Computed values

Calculations on Sr3Al2O6 (space group I4/mmm) (+1.6% biaxial strain in the (001) plane) with B3PW91 yield a computed band gap of 3.94 eV. When unstrained Sr3Al2O6 (Pa-3) is measured, the band gap is 6.3 eV.
With HSE06@PBE, we obtain for ZnSiN2 (space group R-3m) (at 6 gigapascals) a computed band gap of 3.81 eV.
Calculations on W2Ti3C5 (space group P-6m2) with LDA yield a volume of 10.2 Å³/atom.
Calculations on Al2PAs (space group R3m) (+2.25% (0001) biaxial strain, out-of-plane dimension fixed) with RS-DDH yield a computed band gap of 2.10 eV.